Crystal & Symmetry & Case & Functional & Remark & Result & lab value \\
\hline
Ge2HfSi2Ti & F222 & - & PBE+SOC & - & density of states N(E) averaged over approximately E_F ± 0.4 eV 0.355 states/eV per atom & - \\
MoSeTe & P63mc & two-dimensional crystal, 1 layer & LDA & doubtful & E_vac − E_VBM 5.06 eV & - \\
TiSi & - & (100) film, about 11 Å thick, with Ta for the outermost Ti & LDA (VWN) & doubtful & density of states N(E) averaged over approximately E_F ± 0.2 eV 0.638 states/eV per atom & - \\
Ga4STe3 & P3m1 & P(S) center, 1 in 4 & PBE+D3(BJ) & - & cell length a 3.973 Å; c lattice constant 16.15 Å; average distance from the dopant site to its 3 nearest neighbors 2.415 Å; change in average atomic volume -1.443 % & - \\
magnesium nickel hydride (MgNiH2) & P4/mmm & neutral Vac(H) center, under +1% of biaxial strain in the (001) plane (on the ordered crystal's own axes), 32-atom cell & PBEsol & - & average displacement of first-nearest-neighbor atoms away from the defect site -0.007 Å; largest displacement of a host atom 0.088 Å & - \\
InSb & - & (110) film, about 12 Å thick, with P for the outermost Sb & HSE06@PBE & - & computed electronic band gap 0.72 eV & - \\
cadmium zinc chloride (CdZnCl4) & C2/m & two-dimensional crystal, 2 layers & PBEsol+D3(BJ) & - & computed minimum direct band gap 3.875 eV & - \\
GaAl2N3 & P3m1 & C substituting for N (next to 4 Al), 1 in 12 & PBEsol & - & cell length a 3.136 Å; c lattice constant 7.710 Å; average distance from the dopant site to its 4 nearest neighbors 1.960 Å; change in average atomic volume 1.502 % & - \\
vacancy-ordered double perovskite Cs2SnCl6 & Fm-3m & - & r²SCAN & - & heat of formation -1.78 eV atom⁻¹ & - \\
marcasite-type CuSe2 & - & S(Se) center, 25% S & r²SCAN & - & density of states N(E) averaged over approximately E_F ± 0.4 eV 0.453 states/eV per atom & - \\
r-BN & R3m & two-dimensional crystal, 3 layers & PBE0@PBE & doubtful & electron affinity (EA) 0.52 eV & BN (cubic, F-43m): electron affinity -0.3 eV \\
GeMgO6SiZn & R3 & neutral Ge(Mg) center, 40-atom cell, from the pure elements & PBE+D3 & doubtful: it includes the strain energy of another functional's geometry & defect formation energy 5.25 eV & - \\
TiNb2MoSi8 & C222 & neutral Nb vacancy, 24-atom cell, from the pure elements & PET-OMAD-S (machine-learned potential) & - & defect formation energy 3.43 eV & - \\
Se2Te4Ti3 & P3m1 & S(Se) center (site 1 of 2), 1 in 8 & PBE+D3(BJ) & - & cell length a 3.616 Å; c lattice constant 18.75 Å; average distance from the dopant site to its 3 nearest neighbors 2.404 Å; change in average atomic volume -0.328 % & - \\
cesium lanthanum lutetium sulfide (Cs3La2LuS6) & C2/m & - & PET-OMat-S (machine-learned potential) & - & heat of formation -1.86 eV atom⁻¹ & - \\
corundum-type Ga2O3 & - & (0001)-oriented surface, 4.5 Å film & PBE & - & computed electronic band gap 2.26 eV & bulk Ga2O3 (α, corundum, R-3c): band gap 5.1 eV \\
GePb2Sn & Pmm2 & - & PW91 & - & density of states N(E) averaged over approximately E_F ± 0.4 eV 0.232 states/eV per atom & - \\
zirconium platinum selenide (ZrPt2Se6) & P-3m1 & I(Se) center (site 2 of 3), 1 in 24 & r2SCAN+D3(BJ) & - & cell length a 3.747 Å; c lattice constant 16.90 Å; average distance from the dopant site to its 3 nearest neighbors 2.736 Å; change in average atomic volume 1.564 % & - \\
In-Ga-Bi compound InGaBi2 & P-4m2 & (001)-oriented surface, 4.7 Å film & PET-OMat-S (machine-learned potential) & - & specific surface energy 0.17 J/m^2 & - \\
Al3AsGa3Sb5 & P1 & Te(Sb) center (site 3 of 5), 1 in 10 & LDA & - & computed HOMO-LUMO energy gap ΔE_HL 0.000 eV & - \\
La-Sn compound LaSn4 & Cmcm & - & PBEsol & - & density 7.576 g/cm3; mean distance to the closest neighbouring atom 3.150 Å; cell length a 4.652 Å; lattice parameter b 17.06 Å; c lattice constant 6.781 Å; avg. distance from La to its 13 NNs 3.440 Å & - \\
CaMgO6Si2 & R-3 & - & MACE-MPA-0 (machine-learned potential) & - & heat of formation -2.92 eV atom⁻¹ & CaMgO6Si2 (diopside, C2/c): formation enthalpy -3206.2 kJ/mol (298 K) \\
Ba2HfO9SrTi2 & P3m1 & - & PBE & - & effective mass of electrons 0.70 mₑ & - \\
Au-Cu-Sn compound AuCuSn2 & P312 & (11-20)-oriented surface, 3.7 Å film & r²SCAN & - & mean distance to the closest neighbouring atom 2.635 Å; slab thickness between the outermost nuclei 2.657 Å; minimum interatomic distance 2.605 Å & - \\